manganese-doped SiGe (F-43m) with a dopant concentration of 7.3×10²⁰ atoms/cm³ (3.12% of the germanium replaced), ordered alloy, neutral dopants in a periodic supercell, undoped r2SCAN lattice parameters, without SOC | TASK on r2SCAN geometries (remark: not checked against measurements; its carriers are neither clearly free nor bound; the valence band edge is ill-defined) | mean position of the minority-spin Mn d resonance in the conduction band with respect to the valence band top 1.88 eV | lower edge of the minority-spin Mn d resonance in the conduction band relative to the valence band maximum 1.08 eV | top of the minority-spin-channel Mn d band inside the conduction band, referenced to the VBM 2.71 eV | electron filling of the minority-spin manganese d level within the conduction band 0.0 % | Mn character of the minority-spin Mn d resonance in the conduction band 43 %